Simulation summary

## InGaO2 (R-3m)
PET-OMAD-S (machine-learned potential) results
bulk modulus K: 132 GPa

## ordered K0.25Li0.75Br (Pm-3m, no. 221)
PBE+D3 results
bulk modulus K: 24 GPa